Simulation summary

DFT (r2SCAN) predicts that Sr₃SSe₂ [Immm] has a formation enthalpy of -2.4 eV per atom.
DFT-PBEsol gives substitutional P on the Al site (P_Al) (6-fold site) in theta-aluminium oxide (1 in 12) a calculated largest eigenvalue gap in the neighborhood of the Fermi level of 2.869 eV and a calculated occupied-unoccupied gap of 2.869 eV. As measured, undoped Al2O3 (θ, C2/m) has a band gap of 7.4 eV.
DFT (r2SCAN) predicts that Nb₃W₅Mo₈ [Cmmm] has a lattice constant a of 3.178 Å, a b-axis lattice constant of 4.504 Å and a c of 36.00 Å.
SCAN+rVV10 gives HfZr₂Ag [P4/mmm] (remark: doubtful) a mean Fermi velocity ⟨vF⟩ of 2.593 10⁵ m/s.